DFT results

Within r2SCAN, Zn2GaPN4 (10-1) [Pm] is found to have a surface energy γ of 1.62 J/m2.

Within r2SCAN, Ru3Ir (20-21) [P63/mmc] is found to have a surface energy γ of 3.13 J/m2.

Within r2SCAN, WMo2Ni3Pd3 (112) [Pmmn] (NM calculation) is found to have a surface energy γ of 2.29 J/m2.

Within r2SCAN+rVV10, HgZn2GaAsSe3 (100) [Pmm2] is found to have a surface energy γ of 0.61 J/m2.

YSc4O6 (025) [Cmcm] was studied in r2SCAN, where its surface energy γ equals 1.15 J/m2.

Ba2VI6 (10-2) [P21/c] was studied in r2SCAN+U+rVV10, where its surface energy γ equals 0.25 J/m2.

The (10-17) surface of YScS3 [R3c] was studied in r2SCAN, where its surface energy γ equals 0.82 J/m2.

The (110) surface of Zr3TaN4 [Pm-3m] was studied in PBEsol, where its surface energy γ equals 2.23 J/m2.

Within r2SCAN, the (211) surface of Zr9S2 [I41/amd] is found to have a surface energy γ of 1.67 J/m2.

Within r2SCAN, the (010) surface of MgCdZn3O5 [Pna21] is found to have a surface energy γ of 1.13 J/m2.

Within r2SCAN, CoNiSi4 (01-15) [R-3m] (NM calculation) is found to have a surface energy γ of 1.74 J/m2.

Within PBEsol, C49 titanium digermanide (021) is found to have a surface energy γ of 1.21 J/m2.

Sc2TeS2 (012) [Fddd] was studied in r2SCAN, where its surface energy γ equals 0.49 J/m2.

Cu2Cd3Ge2S8 (101) [P-4] was studied in r2SCAN, where its surface energy γ equals 0.42 J/m2.

Y3W2SbO12 (010) [Pc] was studied in r2SCAN, where its surface energy γ equals 1.16 J/m2.

orthorhombic magnesium germanium nitride (100) [Pna21] was studied in r2SCAN, where its surface energy γ equals 1.84 J/m2.